compound  space group  case  functional  remark  result
Y3GaSe2  Immm  -1% biaxial strain in the (001) plane  hybrid DFT (HSE06)  -  density of states within about 0.2 eV of the Fermi level 0.159 states/eV per atom; energy relative to the unstrained cell 2.203 meV/atom; mean in-plane stress, positive in tension -1.434 GPa
RbYTe2  P-3m1  -  DFT (PBEsol)  -  elastic constant C13 16.87 GPa; elastic constant C33 58.66 GPa; elastic constant C44 16.88 GPa; Poisson's ratio (Hill average) 0.262; longitudinal speed of sound in a polycrystal 3.256 km/s; transverse speed of sound in a polycrystal 1.849 km/s
Na3Ag2AuF6  C2/m  +1.6% biaxial strain in the (001) plane  MS-PBEl  -  energy relative to the unstrained cell 0.587 meV/atom; mean in-plane stress, positive in tension 0.604 GPa
cubic LiCu3  Pm-3m  -  LAK  -  volume 12.3 Å³/atom
rhombohedral MnCo4Ga3  R-3m  -3.6% (0001) biaxial strain, out-of-plane dimension fixed  HISS  -  density of states within about 0.2 eV of the Fermi level 0.354 states/eV per atom; spin polarisation near the Fermi level -48.44 %; largest spin moment on one atom 4.052 μB
tetragonal Cd2SiS4  I-42m  -  DFT (PBEsol)  -  static dielectric constant 9.1
Mg3AlB8  P6/mmm  -  PET-OMAD-S (machine-learned potential)  -  elastic constant C44 57.77 GPa; Poisson's ratio (Hill average) 0.191; longitudinal speed of sound in a polycrystal 10.68 km/s; transverse speed of sound in a polycrystal 6.606 km/s; elastic Debye temperature 1036 K
tetragonal SrZnSn3  I4mm  -  PET-OMAD-S (machine-learned potential)  -  shear modulus (Hill average) 3.10 GPa; Young's modulus (Hill average) 9.10 GPa; Poisson's ratio (Hill average) 0.467; longitudinal speed of sound in a polycrystal 2.829 km/s; transverse speed of sound in a polycrystal 0.703 km/s; elastic Debye temperature 79.71 K
ZrAgGa2  P4/mmm  at 3 GPa  r2SCAN+SOC  -  computed band gap 0.00 eV
monoclinic La4TeSe3At4  Cm  -  HSE06+D3(BJ)  -  bulk modulus 28 GPa
tetragonal Au3GeS4  I-42m  -  SOGGA  -  density of states within about 0.2 eV of the Fermi level 0.543 states/eV per atom
orthorhombic InGaPSb  P222_1  -  revPBE0  -  volume 27.5 Å³/atom
cubic Ag3AsSe4  P-43m  -2.4% (111) biaxial strain, out-of-plane dimension fixed  r2SCAN+D3(BJ)  doubtful  density of states within about 0.2 eV of the Fermi level 0.349 states/eV per atom
trigonal HfV3C2N2  P3m1  using the HfTa3C2N2 cell parameters  DFT (LDA)  -  computed band gap 0.00 eV
Sr9Te2Se  C2/m  -  DFT (PBEsol)  -  formation energy -0.82 eV/atom
tetragonal GeSi2  I-4m2  -  DFT (LDA)  -  volume 20.7 Å³/atom
CoCu2SiSe4  I-42m  -  hybrid DFT (HSE06)  not the ground state  magnetic moment 0.38 μB/atom
Sc2S  P4/nmm  -  DFT (r2SCAN)  -  formation energy -1.43 eV/atom
trigonal Hf2SnS2Se4  P3m1  -  HSE06+D3(BJ)  -  computed band gap 0.92 eV
MgAl2TiO6  R3  -  DFT (r2SCAN)  -  computed smallest direct gap 3.973 eV
trigonal Co5Pd  P-3m1  at 15 gigapascals  hybrid DFT (HSE06)  doubtful: the run may have ended in a false, metastable or unconverged electronic or spin state  density of states within about 0.2 eV of the Fermi level 0.401 states/eV per atom; spin polarisation near the Fermi level -45.91 %; largest spin moment on one atom 2.151 μB
orthorhombic BiCuO4  Cmmm  biaxial ε_∥ = +1%, (001) plane  LDA (VWN)  -  density of states within about 0.2 eV of the Fermi level 0.408 states/eV per atom
PbSiGe2  C2/m  -  PET-OMat-S (machine-learned potential)  -  volume 27.1 Å³/atom
tetragonal SrZnSi2N4  I-4  -  MS1  -  volume 11.9 Å³/atom